DFT results

the reaction CHCCHC* → 2 CHC* on Ru(10-11); optB88-vdW//rev-vdW-DF2 (remark: not checked against measurements); reaction energy for separately adsorbed reactants and products: -0.16 eV
otherwise hydrogen-covered Si0.5Ge0.5(001)-(2×1) surface, epitaxially strained to the Si lattice parameter (−2.0%), reaction SiHCl3(g) → SiHCl2* + Cl* (dissociative adsorption) at the two atoms of one dimer (bare Si and bare Si), 2.36 nm² supercell; r2SCAN+rVV10 (remark: this method missed its lab check on barriers; one random arrangement of the alloy); E_a (relative to the adsorbed state): 0.25 eV; apparent activation energy (TS relative to the separated reactants): -0.15 eV; energy barrier of the reverse step: 2.27 eV; max(E_j − E_i) over all states i and later states j of the reaction path: 0.25 eV
aqueous cleavage of the As-O bond of As(OH)2-OAs(OH)2 (a cluster model of the native oxide of a III-V compound of As) by OH⁻, 3 additional explicit water molecules, 1 M etchant, associative mechanism; ωB97M-V/SMD//B3LYP-D4 (remark: this method missed its lab check); relative Gibbs energy of the pre-reactive complex (25 °C, separated reactants as zero): -8.7 kJ/mol; ΔG_TS1 relative to the sum of the isolated reactants (As–O bond making, T = 25 °C): 37.2 kJ/mol; relative Gibbs energy of the intermediate adduct (25 °C, separated reactants taken as zero): 33.1 kJ/mol; ΔG_TS2 relative to the free reactants (As-O breaking, T = 25 °C): 43.9 kJ/mol; Gibbs energy ΔG of the post-reactive complex relative to the reactants at infinite separation (25 °C): -10.2 kJ/mol
monoclinic HfO2, C-on-O substitution next to a Ti-on-Hf substitution, lowest formation energy configuration for each q; DFT (r2SCAN) (remark: not checked against measurements); lowest diagonal component of the elastic dipole tensor in its principal axes, for charge state +2 and a Fermi level at the valence band edge (positive if it swells the crystal): -7.2 eV; intermediate principal value of the elastic dipole tensor (positive = expansive) for charge state +2, Fermi level at the VBM: -5.4 eV; P_1 in the +2 charge state for E_F = E_v (elastic dipole principal values ordered P_1 ≥ P_2 ≥ P_3, positive for dilatation of the crystal): 2.8 eV
Pca2₁ ZrO2 with 12.5% Gd on cation sites and 6.25% F on anion sites, zero pressure, one Zr28Gd4O60F4 SQS; DFT (PBEsol) (remark: not checked against measurements); direction-averaged optical permittivity: 5.24
bare TiN(100), surface Ti atom (bonded to 5 N, and to C of the adsorbate; level with the adsorbate-free surface's top heavy atom) beside intact adsorbed acetylacetone (enol), coverage 0.86 per nm²; RPBE ΔSCF on r2SCAN+rVV10 geometries (remark: its lab check passed, but had no case like this); XPS chemical shift of Ti 2p3/2 from the substrate component: 0.14 eV
low-density amorphous InGaZnO4 (4.75 g/cm³), O atom (bonded to 2 In and 2 Zn; 2.66 Å from the defect) at an O vacancy (charge +2; the missing O was bonded to 3 In and 1 Ga; nearest metals In at 2.0 Å, Ga at 2.2 Å, In at 2.4 Å, In at 2.8 Å and Zn at 3.5 Å); HSE06 on r2SCAN geometries (remark: such values missed their lab check; a learned potential made the glass); nuclear quadrupole coupling constant C_Q of ¹⁷O: -4.18 MHz
amorphous indium gallium zinc oxide with an atomic ratio of In:Ga:Zn = 1:3:2, O atom (bonded to 2 Ga and 1 Zn; 2.48 Å from the defect) at an O vacancy holding one H (charge -1; as H on metal; the missing O was bonded to 1 In and 3 Ga; nearest metals Ga at 1.8 Å, Ga at 2.2 Å, In at 2.2 Å, Ga at 2.4 Å and Ga at 3.0 Å); HSE06 on r2SCAN geometries (remark: such values missed their lab check; a learned potential made the glass; metals trap two of the electrons, and in HSE06 such forms are almost never as stable as charge +1; includes a lasting rearrangement of the glass; the sign means little, as η is near 1); nuclear quadrupole coupling constant C_Q of ¹⁷O: 5.43 MHz
Si(100)-(2×1) with H-Si-Si-H surface dimers (one H per dimer atom), reaction SiHCl3 → SiHCl2* + Cl* (opening one of the surface's Si-Si bonds), surface cell area 1.18 nm²; r2SCAN+rVV10; length of the new Si-Si bond in the product: 2.34 Å; interatomic distance across the newly formed Cl–Si bond in the relaxed product: 2.08 Å
Cu2O(100) with bridging OH at an areal density of 5.6/nm², standing in for copper's native oxide, reaction C2H5O* + H2 → EtOH + H* at a full inhibitor layer of ethanol (bound by EtOH + OH* → C2H5O* + H2O; 5.6 per nm²), 1.43 nm² slab cell, gas phase at 10 Pa; transition-state theory on rev-vdW-DF2//r2SCAN+rVV10 (remark: r2SCAN+rVV10 missed its lab check on layers' densities and losses); Arrhenius parameter E_a for the rate constant from the adsorbed state at 250 °C: 1.19 eV; log10 of the surface reaction rate constant relative to the adsorbed state, k in s⁻¹, T = 250 °C: -2.1; log10(k_−1/s⁻¹) for the reverse step at 250 °C: 9.2; log10 of the fraction of impinging molecules that react at 250 °C: -14.1
Al-doped SiGe (F-43m, 8.7×10²⁰ cm⁻³, 3.7% of Si sites substituted), long-range-ordered alloy, regularly spaced neutral dopants, constrained to the pristine r2SCAN cell, no SO coupling; LAK on r2SCAN geometries (remark: not checked against measurements); Fermi level position below the VBM in a rigid-band model of the undoped host with the same number of holes: 0.321 eV; N(E_F) of the undoped host with rigid bands at the same hole concentration: 4.4e+21 per eV per cm³
OH-terminated amorphous Al2O3 (7.2 OH nm⁻²), reaction [C5H7O2]* + AlMe2(OiPr) → Me* + [C5H7O2]AlMe(OiPr)* (AlMe2(OiPr) = isopropoxodimethylaluminium) at a full inhibitor layer of acetylacetone (enol) (bound by Hacac + OH* → C5H7O2* + H2O; 3.6 per nm²), surface cell area 1.11 nm²; rev-vdW-DF2//r2SCAN+rVV10 (remark: not checked against measurements; a product has no bond to the surface, and might desorb; one patch of a glass that a learned potential made; the slab has a lower form); final-state energy with products adsorbed, relative to reactants at infinite separation: -2.27 eV
H interstitial in an amorphous In-Zn mixed oxide (In:Zn = 2:1 by moles of metal), 168-atom cell, configuration 3; r2SCAN + transition-state theory (remark: a learned potential made the glass; not checked against measurements); isotope ratio of diffusion coefficients D_H/D_D at T = 100 °C: 2.3; isotope ratio of diffusion coefficients D_H/D_D at T = 200 °C: 1.9; isotope ratio of diffusion coefficients D_H/D_D at T = 300 °C: 1.7; isotope ratio of diffusion coefficients D_H/D_D at T = 400 °C: 1.6
gas-phase dissociative ionization e⁻ + NEt3 → CH3CHN(CH2CH3)2⁺ + H + 2 e⁻, parent molecule: triethylamine; B2GP-PLYP-D3(BJ)//ωB97X-D3(BJ) (remark: this method's mean absolute error is over its lab check's limit); thermochemical threshold at 0 K: 8.54 eV
a shorted capacitor of wurtzite Al0.67Sc0.33N (0001) between Pt(111) electrodes, 8 cation planes thick, ordered alloy with zigzag chains of the rarer cation, fcc Pt strained to fit the film, abrupt single-domain model, with 2/3 N added for each outermost cation at its top interface, polarized toward the top interface; r2SCAN+rVV10 (remark: not checked against measurements); Φ_n(top interface) − Φ_n(stoichiometric top interface): 0.00 eV
Ni3C [R-3c]; optB88-vdW//rev-vdW-DF2 (remark: not checked against measurements); enthalpy of formation: 0.06 eV/atom [expt.: Ni3C (hexagonal, R-3c): formation enthalpy = 36 kJ/mol (298 K)]